Simulation summary

ordered Sn0.4Ge0.6S0.4Se0.6 [Cm, monoclinic] by MACE-MPA-0 (machine-learned potential) (remark: without LO-TO splitting) => maximum zone-center phonon frequency (no LO-TO splitting) 230 1/cm
Cs2InBiI6 [R-3] by PET-OMat-S (machine-learned potential) (remark: without LO-TO splitting) => maximum zone-center phonon frequency (no LO-TO splitting) 107 1/cm
AlCu4Ni2 [R3m, rhombohedral] by PET-OMat-S (machine-learned potential) (remark: without LO-TO splitting) => maximum zone-center phonon frequency (no LO-TO splitting) 346 1/cm
FeNb6As2 [P-62m, hexagonal] by PBEsol (remark: without LO-TO splitting) => maximum zone-center phonon frequency (no LO-TO splitting) 275 1/cm
InAuTe2 [P2_1, monoclinic] by PET-MAD-S 1.6+D3(BJ) (machine-learned potential) (remark: without LO-TO splitting) => maximum zone-center phonon frequency (no LO-TO splitting) 178 1/cm
ZnZr3O [Cmcm, orthorhombic] by PBEsol (remark: without LO-TO splitting) => maximum zone-center phonon frequency (no LO-TO splitting) 451 1/cm
Tl2PdCl6 [Fm-3m, cubic] by optB88-vdW (remark: without LO-TO splitting) => maximum zone-center phonon frequency (no LO-TO splitting) 329 1/cm
HfSn3S5Se3 [Pm] by PET-MAD-S 1.6+D3(BJ) (machine-learned potential) (remark: without LO-TO splitting) => maximum zone-center phonon frequency (no LO-TO splitting) 334 1/cm